| compound | symmetry | case | theory | electronic DOS in a window of about ±0.2 eV centered on the Fermi energy [states/eV per atom] | average Fermi velocity [10⁵ m/s] | strain energy [meV per atom] | mean in-plane stress σ_∥ (positive = tensile) [GPa] |
|---|---|---|---|---|---|---|---|
| In2CO | P4/mmm | +1% biaxial strain in the (001) plane | PBE | 0.159 | 7.663 | 1.620 | 2.102 |